Calculated properties

Task: estimate the DFT (LDA) result for Ga6TeSe2S3 (space group P3m1).
Answer: formation energy from the elements -0.55 eV/atom